[PET-OMAD-S (machine-learned potential)] CdZn3SeTe3 (space group R3m): Voigt–Reuss–Hill shear modulus = 20.76 GPa, modulus of elasticity (Hill average) = 54.60 GPa, single-crystal elastic constant C11 = 82.69 GPa, single-crystal elastic constant C12 = 35.51 GPa, single-crystal elastic constant C13 = 29.50 GPa, single-crystal elastic constant C33 = 88.90 GPa
[PET-OMat-S (machine-learned potential)] Na2Mg2SbP (space group P4mm), 1 + 1 superlattice: Voigt–Reuss–Hill shear modulus = 18.71 GPa, modulus of elasticity (Hill average) = 46.69 GPa, highest phonon frequency at q = 0 for the cell used in the calculation = 312.7 cm-1, VRH Poisson's ratio = 0.247, longitudinal wave speed cL in a polycrystal = 4.484 km s⁻¹, transverse elastic wave velocity in the polycrystal = 2.597 km s⁻¹
[PET-OMat-S (machine-learned potential)] Ag₂PtCuAl₂ (space group C2, No. 5): Voigt–Reuss–Hill shear modulus = 47.74 GPa, modulus of elasticity (Hill average) = 126.2 GPa, VRH Poisson's ratio = 0.322, longitudinal wave speed cL in a polycrystal = 4.419 km s⁻¹, transverse elastic wave velocity in the polycrystal = 2.266 km s⁻¹, θD from the mean sound velocity = 301.6 K
[PBEsol] AgCuCdSnS₄ (space group I4̄, No. 82): Voigt–Reuss–Hill shear modulus = 20.34 GPa, modulus of elasticity (Hill average) = 55.50 GPa, single-crystal elastic constant C11 = 81.07 GPa, single-crystal elastic constant C12 = 58.49 GPa, single-crystal elastic constant C13 = 61.22 GPa, single-crystal elastic constant C33 = 91.05 GPa
[MACE-MPA-0 (machine-learned potential)] Sr₂TlTaO₆ (space group C2/m, No. 12): Voigt–Reuss–Hill shear modulus = 49.93 GPa, modulus of elasticity (Hill average) = 132.4 GPa, VRH Poisson's ratio = 0.326, longitudinal wave speed cL in a polycrystal = 5.081 km s⁻¹, transverse elastic wave velocity in the polycrystal = 2.583 km s⁻¹, θD from the mean sound velocity = 352.9 K
[PET-MAD-S 1.6 (machine-learned potential)] CdHg₄S₃Te₂ (space group R3m, No. 160): Voigt–Reuss–Hill shear modulus = 13.96 GPa, modulus of elasticity (Hill average) = 37.98 GPa, single-crystal elastic constant C11 = 66.30 GPa, single-crystal elastic constant C12 = 37.20 GPa, single-crystal elastic constant C13 = 30.53 GPa, single-crystal elastic constant C33 = 77.81 GPa
[PBEsol] AuBiW₂O₈ (space group I4̄, No. 82): Voigt–Reuss–Hill shear modulus = 9.15 GPa, modulus of elasticity (Hill average) = 26.55 GPa, single-crystal elastic constant C11 = 130.9 GPa, single-crystal elastic constant C12 = 86.24 GPa, single-crystal elastic constant C13 = 68.93 GPa
[PBEsol] InGa₂AlSb₄ (space group Amm2, No. 38): Voigt–Reuss–Hill shear modulus = 26.65 GPa, modulus of elasticity (Hill average) = 67.69 GPa, VRH Poisson's ratio = 0.270, empirically estimated Vickers hardness = 4.024 GPa, longitudinal wave speed cL in a polycrystal = 4.000 km s⁻¹, transverse elastic wave velocity in the polycrystal = 2.245 km s⁻¹